At the HISS level, a pair made of a phosphorus substitutional on silicon and a silicon vacancy defect in 4H-silicon carbide (P6_3mc) (hk configuration on the Si sublattice, M = 3 μB (q = 0) and 2 μB (q = -1), metastable geometry in the 0 charge state) (remark: such barriers missed their lab check, and real ones can be far lower) shows a Marcus barrier height for hole trapping at the defect with charge -1 of 1.93 eV.
According to r2SCAN, a rhenium substitutional on gallium in monoclinic gallium oxide (Ga site in a shell of 6 O, mean radius 2.00 Å, charge states +2 and +1 with net moments of 2 μB and 3 μB respectively) (remark: this method missed its lab check) has a (1+/2+) defect level above the top of the valence band of 1.13 eV and a (1+/2+) defect level below the bottom of the conduction band of 1.89 eV.
According to binary-encounter-Bethe (BEB) theory on G0W0 levels//ωB97X-D3(BJ), gaseous IrCl2(OH) (name: dichloro(hydroxo)iridium) (remark: not checked against measurements; a ground state's spin is unsure) has a maximum total electron-impact ionization cross section of 15.3 Å² and an energy of the electron-impact ionisation cross-section maximum of 74 eV.
At the HSE06 on r2SCAN geometries level, an In atom (with a share of the trapped electrons; neighbours O at 2.07, 2.18, 2.34 and 2.47 Å; nearest metal Ga at 2.64 Å; 1.81 Å from the defect) at an O vacancy (charge 0; the missing O was bonded to 1 In, 1 Ga and 1 Zn; nearest metals Ga at 1.5 Å, In at 1.8 Å, Zn at 2.5 Å, Ga at 3.3 Å and Ga at 3.5 Å) in amorphous In-Ga-Zn-O (In:Ga:Zn = 1:4:1) (remark: such values missed their lab check, which had only other elements; a learned potential made the glass) shows a QCC C_Q for In-115 of -398 MHz and an asymmetry parameter of the nuclear quadrupole interaction of 0.70.
At the r2SCAN level, an extra Ti atom in amorphous Ni55W45 (relaxed from the largest voids, mean over sites) (remark: a learned potential made the glass) shows a net Bader charge on Ti at the saddle point of the lowest-barrier jump of 1.25 e, a V_B(Ti) at the TS of the lowest-E_a hop of 9.4 Å3, a magnetic moment on Ti at the transition state for the lowest-energy-barrier hop of 0 μ_B and a shortest interatomic distance to Ti at the saddle point of the minimum-barrier jump of 2.23 Å.
At the r2SCAN+rVV10 level, wurtzite ZnS with Ca on 41.7% of the cation sites (stress-free, one quasi-random Zn28Ca20S48 cell) (remark: not checked against measurements) shows an ε_⊥(0) relative to c at fixed strain of 9.31, a static dielectric constant along c at fixed strain of 11.51, an ion-clamped dielectric constant perpendicular to c of 4.71 and a high-frequency dielectric constant parallel to the c axis of 4.84.
According to LAK on r2SCAN geometries, an O atom (bonded to 4 In; to 3 In without the defect; 2.63 Å from the defect) at an O vacancy holding two H (charge 0; as two H on metals; the missing O was bonded to 3 In; nearest metals In at 2.0 Å, In at 2.1 Å, In at 2.2 Å, In at 3.3 Å and Zn at 3.3 Å) in amorphous In-Zn oxide (In:Zn = 5:1) (remark: such values missed their lab check; a learned potential made the glass) has a ¹⁷O quadrupolar coupling constant C_Q of 2.28 MHz.
According to TASK, C_O near the a-Al2O3/a-InGaZnO4 interface (1.2 Å from interface 1 on the amorphous InGaZnO4 side) (remark: one site in one model; the glass itself may hold the carrier; includes a wider rearrangement of the stack; an unsure charge correction; its depth differs with its charge; the same calculation in HSE06 missed its lab check) has a +6/+4 CTL referenced to the VBM of amorphous InGaZnO4 of 1.59 eV.
At the PBEsol level, Sc substituting for W at a ⟨100⟩ edge dislocation in tungsten (W) (Im-3m) (dislocation with b = ⟨100⟩ lying along ⟨011⟩ in the (011) slip plane, defect–image distance 8.9 Å along the line) shows a nearest-neighbor distance of Sc in the bulk of 2.77 Å and a Löwdin partial charge of Sc in bulk material of 0.16 e.
According to ωB97X-D3(BJ), the gas-phase abstraction Ta(CH3O)5 + NH2 → Ta(CH3O)4(HCHO) + NH3 has a length of the first reactant's carbon–hydrogen bond undergoing reaction of 1.10 Å, a MBO of the reacting C–H bond in reactant 1 of 0.96, a Hirshfeld charge of Ta in the first reactant of 0.87 e and a partial charge on the reacting carbon atom of the first reactant (Hirshfeld) of -0.03 e.
At the LDA level, a bilayer of MoSiGeN4 (N-Si-N-Mo-N-Ge-N from the bottom) on WSi2N4 in AbBcBbA BaAcAaB stacking (sites lettered from the bottom, anions in capitals, strained to a common lattice) (remark: not checked against measurements) shows a d_int (distance between the layers' facing atomic planes) of 2.828 Å, a dipole potential step (upper vacuum relative to lower vacuum) of -563.6 mV, an interlayer shear mode (SM) frequency for rigid layers of 23.4 cm⁻¹ and an out-of-plane rigid-layer mode frequency of 28.3 cm⁻¹.
According to HSE06 on r2SCAN geometries, a Zn atom (bonded to 4 O; 3.04 Å from the defect) at interstitial H (charge +1; as a hydroxyl; nearest metals Ga at 2.4 Å, Ga at 2.5 Å, Ga at 2.5 Å, Zn at 3.0 Å and Ga at 3.1 Å) in amorphous Ga-Zn oxide (Ga:Zn = 5:1) (remark: such values missed their lab check; a learned potential made the glass) has a ⁶⁷Zn quadrupole coupling constant (C_Q) of 16.4 MHz.